At the HSE06 level, Cu3Cr2O8 (P-1) shows a highest Cu on-site moment magnitude within atom-centered spheres of 0.75 μ_B, a highest Cr on-site moment magnitude within atom-centered spheres of 0.73 μ_B and a highest O on-site moment magnitude within atom-centered spheres of 0.11 μ_B. At the HSE06 level, MnPbSr2Br8 (P2/m) shows a highest Mn on-site moment magnitude within atom-centered spheres of 4.59 μ_B. At the HSE06 level, MnGeI4 (C2/m) shows a highest Mn on-site moment magnitude within atom-centered spheres of 4.63 μ_B. At the HSE06 level, Ac3CeO6 (R-3) shows a highest Ce on-site moment magnitude within atom-centered spheres of 0.94 μ_B. At the HSE06 level, TiCu3La6Sr2O16 (Cmmm) shows a highest Cu on-site moment magnitude within atom-centered spheres of 0.71 μ_B. According to HSE06, CoRbAsF6 (P1) has a highest Co on-site moment magnitude within atom-centered spheres of 2.58 μ_B. At the HSE06 level, NaMn3C4O12 (R32) shows a highest Mn on-site moment magnitude within atom-centered spheres of 4.03 μ_B. According to HSE06, Cu4O(AsO4)2 (Pnma) has a highest Cu on-site moment magnitude within atom-centered spheres of 0.76 μ_B and a highest O on-site moment magnitude within atom-centered spheres of 0.15 μ_B. According to HSE06, Mn2(SO4)(OH)2 (C2/c) has a highest Mn on-site moment magnitude within atom-centered spheres of 4.22 μ_B. According to HSE06, Ag2MgMn2O6 (R-3) has a highest Mn on-site moment magnitude within atom-centered spheres of 2.69 μ_B. According to HSE06, Fe4AgLa3O12 (Pm) has a highest Fe on-site moment magnitude within atom-centered spheres of 3.80 μ_B and a highest O on-site moment magnitude within atom-centered spheres of 0.14 μ_B. According to HSE06, RhNiAsO6 (P-31c) has a highest Ni on-site moment magnitude within atom-centered spheres of 1.71 μ_B, a highest Rh on-site moment magnitude within atom-centered spheres of 0.68 μ_B and a highest O on-site moment magnitude within atom-centered spheres of 0.15 μ_B.